DFT results

* CoOHCl in P63mc: r²SCAN+rVV10 magnetic moment per atom 0.00 μB per atom
* PbLi2Na2O4 in C2: r2SCAN magnetic moment per atom 0.00 μB per atom
* Nb2MgN in P63/mmc: r²SCAN+rVV10 magnetic moment per atom 0.00 μB per atom
* sulvanite-type TaCu3Se4 in P-43m: r²SCAN+rVV10 magnetic moment per atom 0.00 μB per atom
* YSeF in I4/m: r2SCAN magnetic moment per atom 0.00 μB per atom
* Tl5ScO4 in P21/m: r²SCAN+rVV10 magnetic moment per atom 0.00 μB per atom
* AgBr2 in C2/c: HSEsol magnetic moment per atom 0.00 μB per atom
* NpO5C in Imm2: r²SCAN+rVV10 magnetic moment per atom 0.00 μB per atom
* Li5SbS4 in P21/m: r2SCAN magnetic moment per atom 0.00 μB per atom
* AlY2Ge2 in Immm: r2SCAN magnetic moment per atom 0.00 μB per atom
* GaFeMnO4 in Imma: r2SCAN magnetic moment per atom 0.00 μB per atom; vs experiment: GaFeMnO4 (spinel, Fd-3m): saturation moment per atom = 0.0786 μB (slowly cooled)
* Al2PdY in Cmcm: r2SCAN magnetic moment per atom 0.00 μB per atom
* ErOBr in P4/nmm: PBE (remark: 4f moments left out) magnetic moment per atom 0.00 μB per atom
* Mn3Cu4O8 in P2/m: r2SCAN magnetic moment per atom 0.60 μB per atom
* K3VAs2 in Ibam: r2SCAN magnetic moment per atom 0.33 μB per atom
* BeRe4W2B2 in Pbcn: r2SCAN magnetic moment per atom 0.00 μB per atom